DFT results

Calculations on interstitial H atom in a symmetric W(110)/amorphous HfO₂/W(110) structure (1.6 Å from the terminating plane of the electrode at interface 1, density per area 8.8×10¹³ cm⁻²) with LAK (remark: one site in one model; only its sign was checked against measurements) yield a shift of the metal/oxide barrier for electrons (positive toward higher effective work function) of 0.02 eV. Calculations on H(ads) on RuAl(100) (Al termination, F precoverage 14.9 nm⁻²) (supercell area of 1.07 nm²) with rev-vdW-DF2 (remark: this method missed its lab check on clean surfaces; the surface itself rearranges) yield a formation energy E_f with respect to gaseous H₂ of -0.40 eV and a change in adsorption energy relative to the clean surface (positive = weaker binding) of -0.21 eV.